Relaxed structures from a DFT study of the etch step (*Ge)2(*GeBr)GeBr + HF(g) → (*Ge)2(*GeBr)GeF + HBr(g) (HF replacing Br) on Ge(100)-(2×1), with one Br on each dimer atom

They can include metastable forms, forms that only their symmetry keeps from distorting, and reference structures, such as a clean host or a free molecule. Many lattices were held, and may come from another functional. Learned potentials proposed many of the starting structures, and made any amorphous part.

A slab (8 Br, 1 F, 56 Ge and 17 H atoms), relaxed in r2SCAN+rVV10 with the first 32 atoms held:
82
Lattice="11.3135 0 0 0 11.3135 0 0 0 27.5" pbc="T T F"
H 3.677 0.849 6.007
H 9.331 0.846 6
H 4.808 1.98 6.007
H 10.467 1.982 6
H 0.846 3.674 6
H 6.505 3.677 6.007
H 1.982 4.811 6
H 7.637 4.808 6.007
H 3.674 6.503 6
H 9.334 6.505 6.007
H 4.811 7.639 6
H 10.465 7.637 6.007
H 0.849 9.334 6.007
H 6.503 9.331 6
H 1.98 10.465 6.007
H 7.639 10.467 6
Ge 2.828 0 6.937
Ge 8.485 0 6.937
Ge 0 2.828 6.937
Ge 5.657 2.828 6.937
Ge 2.828 5.657 6.937
Ge 8.485 5.657 6.937
Ge 0 8.485 6.937
Ge 5.657 8.485 6.937
Ge 1.414 1.414 8.352
Ge 7.071 1.414 8.352
Ge 4.243 4.243 8.352
Ge 9.899 4.243 8.352
Ge 1.414 7.071 8.352
Ge 7.071 7.071 8.352
Ge 4.243 9.899 8.352
Ge 9.899 9.899 8.352
Ge 11.293 0.021 9.763
Ge 2.81 2.846 9.764
Ge 8.509 2.805 9.764
Ge 0.018 5.637 9.762
Ge 5.638 5.676 9.759
Ge 2.844 8.469 9.767
Ge 8.467 8.504 9.764
Ge 5.677 11.295 9.762
Ge 4.244 1.415 11.105
Ge 7.072 4.241 11.098
Ge 9.899 7.07 11.105
Ge 1.409 9.905 11.111
Ge 4.244 7.07 11.248
Ge 9.902 1.411 11.261
Ge 1.409 4.238 11.252
Ge 7.076 9.905 11.253
Ge 2.825 0.009 12.49
Ge 5.662 2.829 12.48
Ge 8.485 5.651 12.48
Ge 11.306 8.488 12.489
Ge 8.49 -0.001 12.725
Ge 0.001 2.824 12.724
Ge 2.826 5.652 12.7
Ge 5.662 8.488 12.701
Ge 7.009 1.478 14.038
Ge 4.292 4.173 14.018
Ge 9.836 4.304 14.038
Ge 7.143 7.023 14.017
Ge 1.353 7.129 14.016
Ge 4.184 9.961 14.017
Ge 1.477 1.351 14.056
Ge 9.964 9.836 14.056
Ge 6.186 5.129 15.227
Ge 5.138 0.512 15.288
Ge 3.364 2.307 15.303
Ge 7.964 3.35 15.305
Ge 10.802 6.175 15.287
Ge 9.008 7.949 15.303
Ge 2.33 8.984 15.28
Ge 0.539 10.775 15.311
F 5.743 5.572 16.875
Br 2.969 8.348 17.402
Br 11.307 0.006 17.484
Br 2.941 2.936 17.478
Br 8.418 2.902 17.517
Br 0.048 5.629 17.453
Br 8.379 8.371 17.479
Br 5.688 11.276 17.455
H 5.991 5.294 18.772
Br 6.111 5.159 20.188

A slab (8 Br, 1 F, 56 Ge and 17 H atoms), relaxed in r2SCAN+rVV10 with the first 32 atoms held:
82
Lattice="11.3135 0 0 0 11.3135 0 0 0 27.5" pbc="T T F"
H 3.677 0.849 6.007
H 9.331 0.846 6
H 4.808 1.98 6.007
H 10.467 1.982 6
H 0.846 3.674 6
H 6.505 3.677 6.007
H 1.982 4.811 6
H 7.637 4.808 6.007
H 3.674 6.503 6
H 9.334 6.505 6.007
H 4.811 7.639 6
H 10.465 7.637 6.007
H 0.849 9.334 6.007
H 6.503 9.331 6
H 1.98 10.465 6.007
H 7.639 10.467 6
Ge 2.828 0 6.937
Ge 8.485 0 6.937
Ge 0 2.828 6.937
Ge 5.657 2.828 6.937
Ge 2.828 5.657 6.937
Ge 8.485 5.657 6.937
Ge 0 8.485 6.937
Ge 5.657 8.485 6.937
Ge 1.414 1.414 8.352
Ge 7.071 1.414 8.352
Ge 4.243 4.243 8.352
Ge 9.899 4.243 8.352
Ge 1.414 7.071 8.352
Ge 7.071 7.071 8.352
Ge 4.243 9.899 8.352
Ge 9.899 9.899 8.352
Ge 11.291 0.026 9.761
Ge 8.503 2.812 9.767
Ge 2.804 2.851 9.762
Ge 0.018 5.636 9.762
Ge 5.64 5.676 9.764
Ge 2.852 8.465 9.763
Ge 8.468 8.5 9.765
Ge 5.679 11.289 9.761
Ge 4.241 1.412 11.091
Ge 7.074 4.248 11.113
Ge 9.899 7.066 11.11
Ge 1.416 9.905 11.091
Ge 9.898 1.419 11.257
Ge 1.407 4.242 11.256
Ge 4.249 7.07 11.255
Ge 7.074 9.893 11.254
Ge 2.829 0.001 12.473
Ge 5.649 2.823 12.471
Ge 8.49 5.654 12.507
Ge 0.007 8.493 12.467
Ge 11.303 2.837 12.728
Ge 2.824 5.661 12.703
Ge 5.667 8.477 12.723
Ge 8.486 11.31 12.707
Ge 1.472 1.348 14.021
Ge 7.002 1.471 14.013
Ge 4.287 4.169 14.014
Ge 1.345 7.137 14.011
Ge 9.968 9.833 14.014
Ge 4.182 9.96 14.017
Ge 9.836 4.315 14.073
Ge 7.149 7.01 14.064
Ge 5.131 0.517 15.277
Ge 3.347 2.293 15.279
Ge 7.961 3.312 15.304
Ge 6.167 5.104 15.262
Ge 10.821 6.189 15.321
Ge 9.026 7.987 15.318
Ge 2.31 9.005 15.267
Ge 0.528 10.786 15.278
F 8.537 5.701 17.291
Br 8.489 2.525 17.405
Br 0.328 5.581 17.385
Br 5.468 5.671 17.433
Br 8.407 8.845 17.372
Br 0.069 0.005 17.473
Br 2.85 2.779 17.478
Br 2.853 8.503 17.453
Br 5.571 11.312 17.479
H 7.674 5.812 17.655

A slab (8 Br, 1 F, 56 Ge and 17 H atoms), relaxed in r2SCAN+rVV10 with the first 32 atoms held:
82
Lattice="11.3135 0 0 0 11.3135 0 0 0 27.5" pbc="T T F"
H 3.677 0.849 6.007
H 9.331 0.846 6
H 4.808 1.98 6.007
H 10.467 1.982 6
H 0.846 3.674 6
H 6.505 3.677 6.007
H 1.982 4.811 6
H 7.637 4.808 6.007
H 3.674 6.503 6
H 9.334 6.505 6.007
H 4.811 7.639 6
H 10.465 7.637 6.007
H 0.849 9.334 6.007
H 6.503 9.331 6
H 1.98 10.465 6.007
H 7.639 10.467 6
Ge 2.828 0 6.937
Ge 8.485 0 6.937
Ge 0 2.828 6.937
Ge 5.657 2.828 6.937
Ge 2.828 5.657 6.937
Ge 8.485 5.657 6.937
Ge 0 8.485 6.937
Ge 5.657 8.485 6.937
Ge 1.414 1.414 8.352
Ge 7.071 1.414 8.352
Ge 4.243 4.243 8.352
Ge 9.899 4.243 8.352
Ge 1.414 7.071 8.352
Ge 7.071 7.071 8.352
Ge 4.243 9.899 8.352
Ge 9.899 9.899 8.352
Ge 11.294 0.02 9.762
Ge 2.81 2.847 9.765
Ge 8.504 2.81 9.764
Ge 0.021 5.636 9.762
Ge 5.636 5.678 9.762
Ge 2.847 8.466 9.764
Ge 8.468 8.503 9.764
Ge 5.678 11.292 9.762
Ge 4.245 1.413 11.104
Ge 7.07 4.244 11.103
Ge 9.901 7.069 11.104
Ge 1.414 9.9 11.103
Ge 9.9 1.415 11.253
Ge 1.415 4.242 11.254
Ge 4.243 7.072 11.253
Ge 7.073 9.898 11.252
Ge 2.83 -0.001 12.481
Ge 5.658 2.829 12.481
Ge 8.485 5.656 12.482
Ge 0.001 8.485 12.48
Ge 8.485 0 12.711
Ge 0.001 2.828 12.712
Ge 2.83 5.656 12.712
Ge 5.658 8.485 12.713
Ge 1.478 1.351 14.027
Ge 7.008 1.475 14.028
Ge 4.306 4.179 14.029
Ge 9.839 4.306 14.027
Ge 7.133 7.007 14.031
Ge 1.35 7.13 14.025
Ge 9.963 9.837 14.027
Ge 4.181 9.961 14.029
Ge 5.131 0.525 15.287
Ge 3.348 2.309 15.285
Ge 7.966 3.348 15.283
Ge 6.182 5.13 15.289
Ge 10.792 6.177 15.289
Ge 9.009 7.963 15.284
Ge 2.307 9.003 15.282
Ge 0.525 10.789 15.285
Br 2.795 2.884 17.445
Br 11.308 0.011 17.466
Br 8.516 2.806 17.457
Br 0.039 5.641 17.456
Br 5.642 5.659 17.466
Br 2.847 8.454 17.454
Br 8.462 8.511 17.457
Br 5.664 11.307 17.468
F 1.99 4.852 19.925
H 2.23 4.578 20.772

A slab (7 Br, 1 F, 56 Ge and 16 H atoms), relaxed in r2SCAN+rVV10 with the first 32 atoms held:
80
Lattice="11.3135 0 0 0 11.3135 0 0 0 27.5" pbc="T T F"
H 3.677 0.849 6.007
H 9.331 0.846 6
H 4.808 1.98 6.007
H 10.467 1.982 6
H 0.846 3.674 6
H 6.505 3.677 6.007
H 1.982 4.811 6
H 7.637 4.808 6.007
H 3.674 6.503 6
H 9.334 6.505 6.007
H 4.811 7.639 6
H 10.465 7.637 6.007
H 0.849 9.334 6.007
H 6.503 9.331 6
H 1.98 10.465 6.007
H 7.639 10.467 6
Ge 2.828 0 6.937
Ge 8.485 0 6.937
Ge 0 2.828 6.937
Ge 5.657 2.828 6.937
Ge 2.828 5.657 6.937
Ge 8.485 5.657 6.937
Ge 0 8.485 6.937
Ge 5.657 8.485 6.937
Ge 1.414 1.414 8.352
Ge 7.071 1.414 8.352
Ge 4.243 4.243 8.352
Ge 9.899 4.243 8.352
Ge 1.414 7.071 8.352
Ge 7.071 7.071 8.352
Ge 4.243 9.899 8.352
Ge 9.899 9.899 8.352
Ge 11.294 0.02 9.762
Ge 2.809 2.849 9.764
Ge 8.506 2.807 9.764
Ge 0.018 5.636 9.762
Ge 5.637 5.677 9.761
Ge 2.845 8.468 9.765
Ge 8.468 8.503 9.763
Ge 5.677 11.294 9.761
Ge 4.246 1.416 11.103
Ge 7.073 4.243 11.101
Ge 9.899 7.069 11.105
Ge 1.41 9.902 11.107
Ge 4.244 7.071 11.25
Ge 7.076 9.902 11.249
Ge 9.902 1.412 11.256
Ge 1.41 4.24 11.252
Ge 2.828 0.007 12.481
Ge 5.663 2.83 12.48
Ge 8.487 5.652 12.483
Ge 11.308 8.487 12.485
Ge 0.002 2.823 12.72
Ge 2.826 5.653 12.701
Ge 5.661 8.489 12.701
Ge 8.489 11.312 12.718
Ge 1.48 1.348 14.045
Ge 7.013 1.477 14.031
Ge 4.296 4.177 14.02
Ge 9.838 4.3 14.035
Ge 7.139 7.02 14.02
Ge 1.351 7.128 14.018
Ge 9.967 9.838 14.046
Ge 4.184 9.964 14.015
Ge 6.181 5.134 15.248
Ge 5.139 0.519 15.284
Ge 3.361 2.308 15.29
Ge 7.961 3.352 15.296
Ge 10.796 6.177 15.285
Ge 9.007 7.956 15.291
Ge 2.329 8.986 15.276
Ge 0.541 10.776 15.301
F 5.75 5.56 16.886
Br 2.949 8.365 17.407
Br 0.002 0 17.477
Br 2.899 2.91 17.466
Br 8.454 2.853 17.491
Br 0.026 5.638 17.459
Br 8.401 8.415 17.467
Br 5.674 11.29 17.458
